First-principles data

α-quartz silica (space group P3221), H–O complex (H_i–O_i), net spin 1 μB at charge 0 and 0 μB at charge -1, in a metastable form at charge 0
functional: r2SCAN
remark: such values missed their lab check
Franck–Condon energy EFC in final charge state 0, from the ground-state geometry of initial charge state -1: 1.21 eV
Franck–Condon energy EFC in final charge state -1, from the ground-state geometry of initial charge state 0: 2.16 eV

indium gallium zinc oxide (space group R3m), Mg interstitial defect (Mg_i), ordered model, charge +2, no free-carrier scattering, 1e20 defects/cm³
functional: PBEsol (partly with r²SCAN force constants) + T-matrix and Boltzmann transport
remark: the same calculation in r2SCAN missed its lab check on dopants that give free carriers; the defect's scattering is probably a little low; the real, disordered material conducts heat much less well
average inverse relaxation time for phonon-defect scattering at 0.5 THz: 0.028 ns⁻¹
average inverse relaxation time for phonon-defect scattering at 1 THz: 0.37 ns⁻¹
average inverse relaxation time for phonon-defect scattering at 1.5 THz: 2.2 ns⁻¹
average inverse relaxation time for phonon-defect scattering at 2 THz: 11 ns⁻¹
average inverse relaxation time for phonon-defect scattering at 3 THz: 110 ns⁻¹
average inverse relaxation time for phonon-defect scattering at 4 THz: 120 ns⁻¹